Calculated properties

diffusion of the interstitial H along the (112)[1-10] symmetric tilt grain boundary in C11b MoSi2 was studied in DFT (r2SCAN) (remark: not checked against measurements), where its E_segr vs the same defect in bulk MoSi₂ (<0 = bound) equals -0.90 eV.
diffusion of the interstitial B along the coincidence interface of tetragonal MoSi2(110) with Si-terminated 3C-SiC(111) (matched at 4:9 surface cells, rotated by 0.1°, SiC strained by -2% and -2.3%) was studied in RPBE (remark: the same calculation in r2SCAN missed its lab check; an idealized interface), where its E_segr vs the same defect in bulk MoSi₂ (<0 = bound) equals -1.40 eV.
Within DFT (r2SCAN), diffusion of the interstitial C along the coincidence interface of tetragonal MoSi2(110) with N-terminated wurtzite AlN(000-1) (matched at 4:9 surface cells, rotated by 0.1°, AlN strained by -2.8% and -3.1%) (remark: this method missed its lab check; an idealized interface) is found to have an E_segr vs the same defect in bulk MoSi₂ (<0 = bound) of -3.57 eV.